DFT results

hydroxylated α-cristobalite SiO₂(101) (single silanols, 4.9 OH/nm²), Nb atom (bonded to 5 F, and to O of the surface) of intact adsorbed NbF5, coverage = 0.61/nm2 / HSE06 ΔSCF on r2SCAN+rVV10 geometries (remark: its lab check passed, but had no case like this; its calibration, in a metal, may not carry over; less sure, as electrons probably drifted into a level that the hole pulls down; less sure for a transition metal in a compound) / niobium 3d5/2 ionisation energy referred to the adsorbate-free surface's vacuum level after calibration against a single measured line 216.15 eV